Calculated properties

compound	symmetry	system	functional	remark	ionization energy [eV]
MoSeTe	P-3m1	2D form, 2-layer	LDA	-	4.3
Cd4HgS5(11-20)	R3m	thickness t = 4.1 Å	PBEsol	-	5.8
wurtzite InN(11-20)	P63mc	thickness t = 10.7 Å	PBEsol	-	5.4
In2GaAl2As5(11-20)	R3m	thickness t = 8.3 Å	r2SCAN	-	5.4
Sn4Se5S3	Cm	2D form, 3-layer	PBE+D3(BJ)	doubtful	6.0
Si3GeSn2(100)	Imm2	hydrogen-terminated film, 4.2 Å thick	PBE	-	4.8
K4PtNiH4	P4/mmm	(110) surface, 5.7 Å film	PBE	-	2.1
InGaSeTe	P3m1	sheet, 2 layers	r2SCAN	-	5.3